Ca2Rh3Co2B4 in No. 69 was studied in DFT-HSE06, where its density of states within about 0.4 eV of the Fermi level equals 0.235 states/eV per atom.
TaV3Nb2Ru2 in No. 69 was studied in DFT-HSE06, where its density of states within about 0.4 eV of the Fermi level equals 0.449 states/eV per atom, its highest zone-centre vibration of the computed cell equals 300.7 cm⁻¹ and its energy of mixing from Ta2NbRu and V2NbRu in the P4/mmm structure equals 39.44 meV/atom.